DFT results

Ru2Ni3Cu2 [R-3m] was studied in AM05, where its DOS near E_F (about ±0.4 eV) equals 1.220 states/eV per atom, its spin polarization near the Fermi level equals -35.95 % and its max. atomic spin moment m_s equals 0.642 μ_B.